- the reaction Ti(CH3CH(CH2)CH3)Cl3* + H* → TiCl3* + CH3CH(CH3)CH3* on Al-terminated γ-TiAl(110): rev-vdW-DF2 (remark: a much lower path may exist) Ti-C distance in the transition state (breaking bond) 2.27 Å, C-H distance in the transition state (forming bond) 1.65 Å, magnitude of the transition state's imaginary frequency (rigid slab) 647 cm-1, net Bader charge on the adsorbate in the transition state -1.68 e, zero-point correction to the forward barrier -0.04 eV
- conversion of Ti(CH3)Cl3* + H* to TiCl3* + CH4* on the Si termination of C49-TiSi2(021) (cell axes a < c < b): rev-vdW-DF2 (remark: DFT didn't follow the whole path) Ti-C distance in the transition state (breaking bond) 2.21 Å, C-H distance in the transition state (forming bond) 1.55 Å, magnitude of the transition state's imaginary frequency (rigid slab) 926 cm-1, net Bader charge on the adsorbate in the transition state -0.82 e, zero-point correction to the forward barrier 0.00 eV
- the reaction Ti(CH3NCH2)* → Ti* + CH3NCH2* on Al-terminated Al3Ti(110): rev-vdW-DF2 Ti-C distance in the transition state (breaking bond) 3.27 Å, magnitude of the transition state's imaginary frequency (rigid slab) 29 cm-1, net Bader charge on the adsorbate in the transition state -0.93 e, zero-point correction to the forward barrier -0.01 eV
- Ti(CH2)(CH3)* dissociation into Ti(CH3)* and CH2* on the N/Ti-terminated TiN(100) surface: rev-vdW-DF2 Ti-C distance in the transition state (breaking bond) 3.07 Å, magnitude of the transition state's imaginary frequency (rigid slab) 356 cm-1, net Bader charge on the adsorbate in the transition state 0.17 e, zero-point correction to the forward barrier 0.01 eV